{"formula": "bilayer of a-HfO2 on top of a-InGaZnO4", "case": "model's 2 O atoms bonded to three In and one Zn in the amorphous InGaZnO4 in a stack", "xc": "PBEsol on HSE06 geometries", "remark": "atoms' shifts narrowly missed their lab check; one small model of the interface", "mean initial-state O 1s binding-energy shift (relative to the mean line inside the amorphous InGaZnO4) [eV]": -0.04, "lowest initial-state O 1s binding-energy shift (relative to the mean line inside the amorphous InGaZnO4) [eV]": -0.29, "highest initial-state O 1s binding-energy shift (relative to the mean line inside the amorphous InGaZnO4) [eV]": 0.22}
{"formula": "one oxygen atom substituting for nickel in the uppermost plane of the nickel-terminated (100) face of delta-Ni2Si", "case": "axes b < a < c, O relaxes off the site", "xc": "BEEF-vdW on rescaled rev-vdW-DF2 geometries", "remark": "the same calculation in rev-vdW-DF2 missed its lab check on pure metals", "segregation energy (from the like site 4.4 Å deep, negative if this site is favored) [eV]": -2.21}
{"formula": "clean Ru(0001) surface", "case": "Cl atom (in AlCl2; bonded to Al) of reacted AlCl3 (split into AlCl2 (on Ru) and Cl (on Ru)), coverage 0.99 per nm²", "xc": "r²SCAN+rVV10", "remark": "other products may be lower", "bond length Cl-Al [Å]": 2.10, "height above the adsorbate-free surface's top heavy atom [Å]": 3.9}
{"formula": "an adatom of S on free-standing monolayer 1T-SnS2", "xc": "HSE", "remark": "not checked against measurements", "formation energy when neutral (from α-S) [eV]": 0.92, "formation energy when neutral (Sn-rich) [eV]": 1.60, "formation energy when neutral (S-rich) [eV]": 0.92}
{"formula": "step in which adsorbed CH2CCHC and adsorbed O react to give adsorbed CHCCHC and adsorbed OH on Ir(111)", "xc": "RPBE//rev-vdW-DF2", "remark": "not checked against measurements", "reaction energy (each species adsorbed separately) [eV]": 0.45}
{"formula": "initially clean Si(100)-p(2×2) (asymmetric dimers) with 3.4 F/nm² added", "case": "recoil ejection of F from the surface, kick along the outward normal to the F atom, which has 1 F-Si bond to the surface and is outermost, 1.18 nm² cell at 0 K, one trajectory after a recoil of 6.846 eV", "xc": "r²SCAN molecular dynamics", "greatest force pulling the F back [eV/Å]": 4.05, "rise of the F at the greatest force [Å]": 0.45, "angle of its flight from the normal (as the F comes clear) [degrees]": 16, "kinetic energy of its lateral motion (as the F comes clear) [eV]": 0.06, "kinetic energy of the slab (as the F comes clear) [eV]": 0.32, "largest displacement in the slab (as the F comes clear) [Å]": 0.51}
{"formula": "amorphous SiO2 with 4.1 OH/nm²", "case": "band of the Si-H stretch of SiH bonded to two Cl and O (one mode per cell) at the reacting site before the step O-SiHCl2* + H2O → O-SiHCl(OH)* + HCl (earlier: SiHCl3 binds at O-H and loses Cl as HCl), 1.5 nm² cell", "xc": "rev-vdW-DF2", "remark": "one small patch, and a learned potential made the glass", "mean length of the stretching bonds [Å]": 1.473}
{"formula": "rhombohedral YOF", "sg": "R-3m", "case": "Cu on Y's site", "xc": "HSE", "remark": "this charge state isn't settled", "distance from the Cu atom to its nearest neighbour, F (charge +2) [Å]": 1.92, "displacement of the Cu atom from the lattice site (charge +2) [Å]": 0.72, "distance from the Cu atom to its nearest neighbour, O (charge +1) [Å]": 1.91, "displacement of the Cu atom from the lattice site (charge +1) [Å]": 0.65, "distance from the Cu atom to its nearest neighbour, O (charge -1) [Å]": 1.92, "displacement of the Cu atom from the lattice site (charge -1) [Å]": 0.86}
{"formula": "t-phase HfO2 (space group P42/nmc) with 6.25 cation% Sc and 3.12 cation% W", "case": "stress-free, one quasi-random Hf29Sc2WO64 cell", "xc": "LDA", "remark": "not checked against measurements", "shortest edge of the pseudocubic cell [Å]": 5.000, "middle edge of the pseudocubic cell [Å]": 5.005, "longest edge of the pseudocubic cell [Å]": 5.098}
{"formula": "AlH(CH3)2I* + TiI3* → Al(CH3)2I* + TiHI3* on Al3Ti(110) (Al termination)", "xc": "harmonic transition-state theory on r²SCAN+rVV10//rev-vdW-DF2", "remark": "the same calculation in rev-vdW-DF2 missed its lab check on barriers; a bond is so stretched that an adsorbate may be little more than its pieces; the saddle is only one stage's, and another may be higher; the barrier may be far too high, as the path may not begin at the reactant's lowest pose; DFT didn't follow the whole path", "log10 of the forward rate constant in s⁻¹ (200 °C, per site at unit coverages)": 6.9, "log10 of the forward rate constant in s⁻¹ (300 °C, per site at unit coverages)": 7.8, "log10 of the forward rate constant in s⁻¹ (400 °C, per site at unit coverages)": 8.5}
{"formula": "amorphous Si3N4 with 4.3 NH2 and 4.3 NH per nm²", "case": "reaction Hhfac → hfac* + H* (by O-H scission, opening one of the surface's Si-N bonds; Hhfac = hexafluoroacetylacetone (enol)), 1.16 nm² cell, gas at 10 Pa", "xc": "transition-state theory on ωB97M-V//r²SCAN+rVV10", "remark": "r2SCAN+rVV10 missed its lab check on sticking probabilities; its edge-sharing tetrahedra may be unusually reactive; one patch of a glass that a learned potential made; the product can fall back, so it assumes a further step that takes 1 s; the slab has a lower form; with estimated vibrations", "log10 of the net rate per site in s⁻¹, ignoring competing reactions (150 °C)": -4.0, "log10 of the net rate per site in s⁻¹, ignoring competing reactions (250 °C)": -5.9, "log10 of the net rate per site in s⁻¹, ignoring competing reactions (350 °C)": -7.2, "log10 of the net rate per site in s⁻¹, ignoring competing reactions (450 °C)": -8.1}
{"formula": "[CaF(H2O)7]⁺ dissolved in water", "case": "dodecahedral, singlet", "xc": "B3LYP-D4/C-PCM with 12 explicit outer waters", "mean bond length from Ca to F [Å]": 2.392, "mean bond length from Ca to water [Å]": 2.525, "number of hydrogen bonds donated to the outer waters": 14, "number of hydrogen bonds accepted from the outer waters": 8}
{"formula": "reduced-density amorphous InGaZnO4 (ρ = 5.24 g cm⁻³)", "case": "O atom (bonded to 3 Ga; 3.75 Å from the defect) at interstitial H (charge -1; as a hydroxyl; nearest metals Zn at 2.4 Å, In at 2.6 Å, In at 3.0 Å, Ga at 3.2 Å and Ga at 3.2 Å)", "xc": "r²SCAN", "remark": "such values missed their lab check; a learned potential made the glass; metals trap two of the electrons, and in HSE06 such forms are almost never as stable as charge +1; includes a lasting rearrangement of the glass", "quadrupole coupling C_Q of ¹⁷O [MHz]": 6.45, "field-gradient asymmetry η": 0.18}
{"formula": "a shorted capacitor of tetragonal (P4mm) PbTiO3 (001) between Pd(001) electrodes", "case": "17 cation planes thick, ending in TiO2, fcc Pd strained to fit the film, abrupt single-domain model", "xc": "RPBE on r²SCAN+rVV10 geometries", "remark": "the same calculation in r2SCAN+rVV10 missed its lab check; carriers spilled into the film in r2SCAN+rVV10, so barriers and fields reflect a pinned band edge, not the interface; includes any change in the interface's bonding", "change in the electron barrier on polarization switching (pointing away from the electrode minus toward it) [eV]": 1.03}
{"formula": "monoclinic Hf0.5Zr0.5O2, space group P21/c, doped with scandium (6.25% of cation sites) and containing 1.56% compensating oxygen vacancies", "case": "clamped to the polar phase's (111) plane at +2% biaxial strain, in its own lowest orientation, one quasi-random Hf15Zr15Sc2O63 cell", "xc": "LDA", "remark": "not checked against measurements", "energy relative to the polar Pca21 film [meV per formula unit]": -10.8}
{"formula": "neutral P atom interacting with a neutral Ge atom in vacuum", "case": "lowest electronic state found, spin-unrestricted", "xc": "scalar-relativistic r²SCAN", "net number of unpaired spins (0.2 Å apart)": 3, "net number of unpaired spins (0.25 Å apart)": 3, "net number of unpaired spins (0.3 Å apart)": 3, "net number of unpaired spins (0.35 Å apart)": 3, "net number of unpaired spins (0.4 Å apart)": 3, "net number of unpaired spins (0.45 Å apart)": 1}